Simulation summary

- Hg₈S₄Te₃Se (P3m1, #156): PET-OMat-S (machine-learned potential) lowest optical phonon at the zone centre (negative if imaginary) 10.30 cm⁻¹
- ZrSi₅C₆ (P31m, #157): PET-OMAD-S+D3(BJ) (machine-learned potential) lowest optical phonon at the zone centre (negative if imaginary) 181.6 cm⁻¹
- Ta₂HfC₃ (I4/mmm, #139): PET-OMat-S (machine-learned potential) lowest optical phonon at the zone centre (negative if imaginary) 135.3 cm⁻¹
- InBN₂ (R3m, #160): PET-OMat-S (machine-learned potential) lowest optical phonon at the zone centre (negative if imaginary) 18.43 cm⁻¹
- NaCu₂ (Fd3̄m, #227): PBEsol lowest optical phonon at the zone centre (negative if imaginary) 122.0 cm⁻¹
- SnSi₃ (P3m1, #156), at a pressure of 2 GPa: GFN1-xTB (tight binding) lowest optical phonon at the zone centre (negative if imaginary) 47.06 cm⁻¹
- ZrRuPtSi₂ (I4̄m2, #119): PBE lowest optical phonon at the zone centre (negative if imaginary) 103.5 cm⁻¹
- rock-salt ScSe (Fm-3m), +2.4% uniaxial strain along [111], other dimensions held: MACE-MPA-0 (machine-learned potential) lowest optical phonon at the zone centre (negative if imaginary) 179.9 cm⁻¹